{"compound": "ordered HgS0.5Se0.5", "space_group": "R-3m, No. 166", "method": "LAK", "remark": "doubtful: it includes the strain energy of another functional's geometry", "formation energy per atom [eV per atom]": 0.2}
{"compound": "fluorite TiO2", "method": "LDA", "direction-averaged hole mass mh (harmonic mean) [m_e]": 0.576, "experiment": "TiO2 (anatase, I41/amd): hole mass = 0.8 m_e (298 K)"}